Simulation summary

Ge (Fd-3m) with Al on 1.56% of the Ge sites (6.8×10²⁰ cm⁻³), periodic array of neutral dopants, at the undoped r2SCAN lattice, no spin-orbit coupling, conduction band edge taken at L; TASK on r2SCAN geometries (remark: not checked against measurements); energy of the conduction valley at Γ relative to the band edge (undoped host): -0.077 eV; change on doping in the energy of the conduction valley at Γ relative to the band edge: 0.040 eV; energy of the conduction valley at 0.81 of the way from Γ to X relative to the band edge (undoped host): 0.439 eV; change on doping in the energy of the conduction valley at 0.81 of the way from Γ to X relative to the band edge: -0.031 eV